At the r2SCAN+U level, the magnesium iron oxide Mg3FeO6 [R-3, No. 148] shows an average net Bader charge per Mg atom of 1.76 e, an average net Bader charge per Fe atom of 2.03 e and an average net Bader charge per O atom of -1.22 e.